DFT results

[HSE06] intermetallic TiV₅Pd₂ (P-4m2, No. 115): D(E) averaged from about 0.4 eV below to about 0.4 eV above E_F = 0.769 states/eV per atom
[r²SCAN-L] Mo₂S₃Se₃Ta (Cm, No. 8): D(E) averaged from about 0.2 eV below to about 0.2 eV above E_F = 0.345 states/eV per atom